Computed values

Q: What does r2SCAN+D3(BJ) give for a sheet of SnSeTe (two layers, turned 180°, Te over Se)?
A: The density of states within about 0.2 eV of the Fermi level is 0.315 states/eV per atom.

Task: estimate the LDA result for a two-dimensional crystal of SeTeTi.
Answer: density of states within about 0.2 eV of the Fermi level 0.455 states/eV per atom